Mg3Pd2Zn7 (R-3m, #166)
functional: DFT-r2SCAN
reflectance at a wavelength of 450 nm: 66 %
reflectance at a wavelength of 550 nm: 72 %
reflectance at a wavelength of 633 nm: 75 %
reflectance at a wavelength of 650 nm: 75 %

Ga2Ni2Sr (I4/mmm, #139)
functional: DFT-r2SCAN
reflectance at a wavelength of 450 nm: 45 %
reflectance at a wavelength of 550 nm: 50 %
reflectance at a wavelength of 633 nm: 55 %
reflectance at a wavelength of 650 nm: 57 %

Al3CaPd3Y2 (Amm2, #38)
functional: DFT-r2SCAN
reflectance at a wavelength of 450 nm: 43 %
reflectance at a wavelength of 550 nm: 45 %
reflectance at a wavelength of 633 nm: 54 %
reflectance at a wavelength of 650 nm: 55 %

BHfIrRu2 (P4/mmm, #123)
functional: DFT-r2SCAN
reflectance at a wavelength of 450 nm: 50 %
reflectance at a wavelength of 550 nm: 44 %
reflectance at a wavelength of 633 nm: 44 %
reflectance at a wavelength of 650 nm: 44 %

Ni5Sc (Cmmm, #65)
functional: DFT-r2SCAN
reflectance at a wavelength of 450 nm: 53 %
reflectance at a wavelength of 550 nm: 58 %
reflectance at a wavelength of 633 nm: 61 %
reflectance at a wavelength of 650 nm: 61 %

AlMgNiRh (F-43m, #216)
functional: DFT-r2SCAN
reflectance at a wavelength of 450 nm: 49 %
reflectance at a wavelength of 550 nm: 53 %
reflectance at a wavelength of 633 nm: 56 %
reflectance at a wavelength of 650 nm: 57 %

Mg6YZn2 (P4/mmm, #123)
functional: DFT-r2SCAN
reflectance at a wavelength of 450 nm: 83 %
reflectance at a wavelength of 550 nm: 77 %
reflectance at a wavelength of 633 nm: 76 %
reflectance at a wavelength of 650 nm: 75 %

AsP3Sc8Te3 (R-3m, #166)
functional: DFT-r2SCAN
reflectance at a wavelength of 450 nm: 36 %
reflectance at a wavelength of 550 nm: 33 %
reflectance at a wavelength of 633 nm: 31 %
reflectance at a wavelength of 650 nm: 32 %